Calculated properties

Crystal  Symmetry  expt.  Theory  Remark  Result
IrSbS  Pca21  -  hybrid DFT (HSE06)  -  electronic permittivity 13.0; refractive index 3.61; birefringence 0.037; reflectance below the gap 0.320; electronic polarisability 10.7 Å³ per formula unit
AgGeTeO6  C2/c  -  r2SCAN and HSE06  -  electronic permittivity 4.91; ionic permittivity 5.78; refractive index 2.22; birefringence 0.228; reflectance below the gap 0.143; electronic polarisability 14.5 Å³ per formula unit
CoAlW2O8  P-1  -  hybrid DFT (HSE06)  -  electronic permittivity 5.30; refractive index 2.30; birefringence 0.139; reflectance below the gap 0.156; electronic polarisability 17.7 Å³ per formula unit
Cu₂MgSiS₄  Pmn2₁, no. 31  -  DFT (r2SCAN)  -  electronic permittivity 6.03; ionic permittivity 2.01; refractive index 2.45; birefringence 0.081; reflectance below the gap 0.177; electronic polarisability 22.3 Å³ per formula unit
TaON  I41md  -  DFT (r2SCAN)  -  electronic permittivity 6.69; ionic permittivity 25.2; refractive index 2.59; birefringence 0.057; reflectance below the gap 0.196; electronic polarisability 6.13 Å³ per formula unit
FeCO₃  C2/c, no. 15  FeCO3 (siderite, R-3c): refractive index 1.79 (at 589 nm, mean of principal indices), size of the birefringence 0.242 (at 589 nm, uniaxial negative)  hybrid DFT (HSE06)  -  electronic permittivity 3.19; refractive index 1.79; birefringence 0.232; reflectance below the gap 0.080; electronic polarisability 4.94 Å³ per formula unit
LiTiP₂O₇  P2₁, no. 4  -  r2SCAN+U and HSE06  -  electronic permittivity 2.69; ionic permittivity 4.10; refractive index 1.64; birefringence 0.046; reflectance below the gap 0.059; electronic polarisability 11.5 Å³ per formula unit
K₃MoF₆  Fm-3m, no. 225  -  r2SCAN+U and HSE06  has imaginary modes  electronic permittivity 1.98; refractive index 1.41; birefringence 0.000; reflectance below the gap 0.029; electronic polarisability 10.8 Å³ per formula unit; highest polar longitudinal frequency 559 cm-1
half-Heusler ScRhTe  -  -  DFT (r2SCAN)  -  electronic permittivity 15.1; ionic permittivity 5.18; refractive index 3.88; birefringence 0.000; reflectance below the gap 0.349; electronic polarisability 12.2 Å³ per formula unit
Ba₃IrO₆  P4/mnc, no. 128  -  hybrid DFT (HSE06)  -  electronic permittivity 4.83; refractive index 2.20; birefringence 0.010; reflectance below the gap 0.140; electronic polarisability 22.5 Å³ per formula unit
Ta3N5  Cmcm  -  DFT (r2SCAN)  -  electronic permittivity 9.44; ionic permittivity 33.2; refractive index 3.07; birefringence 0.088; reflectance below the gap 0.259; electronic polarisability 18.0 Å³ per formula unit
K₂BeF₄  Pnma, no. 62  -  hybrid DFT (HSE06)  -  electronic permittivity 1.89; refractive index 1.37; birefringence 0.006; reflectance below the gap 0.025; electronic polarisability 5.47 Å³ per formula unit